Calculated properties

With r2SCAN on HSE06 geometries, we obtain for Zr on Si's site next to a vacancy of O in alpha-quartz SiO2 in P3221 (charge +1, spin 1/2, about C1 symmetry, nucleus: O with 1 Si at 1.63 Å and 1 Zr at 1.89 Å, 4.57 Å from the atom with the most spin) (remark: this charge is never the stable one; in a test radical the isotropic part was over 25% off the all-electron value) an isotropic ¹⁷O HFCC of -1.48 MHz and an anisotropic ¹⁷O hyperfine coupling constant b (A∥ = a + 2b) of -2.39 MHz.